{"compound": "ZnCu₂Cl₄", "space_group": "I-42m", "method": "DFT-PBEsol", "mh* (harmonic average over directions) [m_0]": 1.513}